DFT results

[r²SCAN] monoclinic Au4GaSn2Sb [No. 10] (remark: elastically unstable): density = 11.4 g/cm³
[r²SCAN] tetragonal Ni3Pt [No. 139]: density = 13 g/cm³